Calculated properties

DFT-HSE06 gives Bi3NbO7 [No. 20] a theoretical band gap of 3.0 eV.
r²SCAN+U predicts that BaFe2(PO4)2 [No. 1] has a density of states effective mass for electrons of 12 mₑ, a conduction band effective density of states Nc at 300 K of 1.1e+21 per cm³, an E(next same-spin CB) − E(lowest CB) of 0.07 eV, an effective mass of holes of 15 mₑ, a hole density-of-states effective mass of 14 mₑ and a 300 K effective density of valence-band states NV of 1.3e+21 per cm³.
r²SCAN+rVV10 gives TlInAt2 [R-3m] a 6s-projected electron count per Tl site in the occupied bands of 2.0, a centre of gravity of the occupied Tl 6s states with respect to the top of the valence band of -5.09 eV, a 6p-projected electron count per Tl site in the occupied bands of 1.0, a centre of gravity of the occupied Tl 6p states with respect to the top of the valence band of -3.47 eV, a 5s-projected electron count per In site in the occupied bands of 1.9 and a centre of gravity of the occupied In 5s states with respect to the top of the valence band of -3.37 eV.
DFT-r2SCAN gives Hf2RhAu [No. 12] a cell volume per atom of 19 Å^3/atom.
r²SCAN+rVV10 predicts that La2Pd2Te [No. 127] has a 5d-projected electron count per La site in the occupied bands of 2.1, a mean energy of the filled lanthanum 5d states measured from the Fermi level of -2.78 eV, a 4f-projected electron count per La site in the occupied bands of 0.2, a mean energy of the filled lanthanum 4f states measured from the Fermi level of -2.31 eV, a 4d-projected electron count per Pd site in the occupied bands of 9.2 and a mean energy of the filled palladium 4d states measured from the Fermi level of -3.41 eV.
DFT-r2SCAN gives ScZrCd6 [No. 187] a 3d-projected electron count per Sc site in the occupied bands of 2.3, a mean energy of the filled scandium 3d states measured from the Fermi level of -1.42 eV, a 4d-projected electron count per Zr site in the occupied bands of 3.9, a mean energy of the filled zirconium 4d states measured from the Fermi level of -1.52 eV, a 4d-projected electron count per Cd site in the occupied bands of 10 and a mean energy of the filled cadmium 4d states measured from the Fermi level of -9.20 eV.
DFT-r2SCAN gives Pt2Ag4Au3 [No. 12] a reflectance at 450 nm of 53 %, a reflectance at 550 nm of 61 %, a reflectance at 633 nm of 64 % and a reflectance at 650 nm of 65 %.
DFT-r2SCAN gives YRh2Al9 [No. 141] a CIE L* of 82, an a* of -1, a CIELAB b* (+ yellow, − blue) of 2 and a CIE 1976 a,b chroma of 2.
DFT-r2SCAN gives Rb2Mo2O7 [No. 40] an average Bader volume per Rb atom of 26.3 Å³, an average Bader volume per Mo atom of 10.5 Å³ and an average Bader volume per O atom of 17.5 Å³.
r²SCAN+rVV10 shifted to the HSE06 gap predicts that K2BaZn2S4 [No. 12] has a n(0) of 2.02, a high-frequency dielectric constant ε∞ of 4.09, an index of refraction at 589 nm of 2.10, a birefringence Δn at long wavelengths of 0.058, a birefringence at a wavelength of 589 nm of 0.065 and a constringence of 18.
r²SCAN + SOC predicts that Li6CaI8 [No. 225] has a valence-band spin-splitting energy of 0.00 meV, a valence-band spin-splitting coefficient α of 0.00 eV Å, a conduction-electron spin splitting of 0.00 meV and a coefficient α of the linear-in-k spin splitting in the conduction band of 0.00 eV Å.
r²SCAN+rVV10 predicts that AgPbBiCl6 [No. 163] has a closest Bi–Cl contact distance of 2.72 Å, a closest Ag–Cl contact distance of 2.73 Å and a closest Pb–Cl contact distance of 2.89 Å.